DFT results

Formula	Space group	Case	Functional	Remark	Calculated lowest direct band-gap energy E_dir [eV]
mercury molybdenum oxide HgMoO4	C2/c	+2.4% axial strain in the [100] direction	r2SCAN0	-	4.654
Mg3Zn3S4Se2	P4mm	-	evGW0@r2SCAN	-	2.143
barium tantalum niobium oxide BaTaNbO6	Cm	-	DFT (LDA)	-	3.549
calcium telluride CaTe	P63/mmc	+1.5% [1-100] uniaxial strain, lateral dimensions fixed	DFT (LDA)	-	1.655
ordered Ga0.5Al0.5As	Pmc21	-	SCAN0	-	2.688
calcium ruthenium oxide CaRuO4	I41/a	-	vdW-DF-cx	doubtful: the gap is so narrow that the bands may be crossed or inverted	0.197
SiGeO4	P1	+1% biaxial strain in the (100) plane, other dimensions held	PBEsol+D3(BJ)	-	4.464
magnesium cadmium sulfide MgCd2S3	I-4m2	-	hybrid DFT (HSE06)	-	2.768